| formula | symmetry | system | functional | remark | energy relative to the unstrained cell [meV/atom] |
|---|---|---|---|---|---|
| platinum (Pt) | R-3m | under biaxial strain of +2% in the (0001) plane | WC | doubtful | 13.77 |